Computed values

Within mBEEF, CaAuAlSi2 (space group I-4m2, no. 119) is found to have a formation energy of -0.4 eV atom⁻¹. C2GeSi7 (space group Imm2, no. 44) was studied in GGA-PBEsol, where its formation energy equals 0.3 eV atom⁻¹. Sn2Ge2S3Te (space group Pm) was studied in r2SCAN+rVV10, where its formation energy equals -0.3 eV atom⁻¹. MgSc3Ru2 (space group P4/mmm, no. 123) was studied in HSE (remark: doubtful: it includes the strain energy of another functional's geometry), where its formation energy equals -0.6 eV atom⁻¹.